Computed values

TlMo3Se3 (space group P63/m) / r2SCAN+rVV10 / abs. cross section per particle volume (small sphere in water, 400–700 nm) 5.6 μm²/μm³ / abs. cross section per particle volume (small sphere in water, 700–1350 nm) 0.95 μm²/μm³
SmAuSb2 (space group P4/nmm) / r2SCAN+rVV10 / abs. cross section per particle volume (small sphere in water, 400–700 nm) 12 μm²/μm³ / abs. cross section per particle volume (small sphere in water, 700–1350 nm) 5.0 μm²/μm³